{"compound": "NaAsTe2", "space_group": "P4/mbm", "system": "at 3 GPa", "method": "PET-OMat-S (machine-learned potential)", "cell volume per atom [Å3/atom]": 24.8}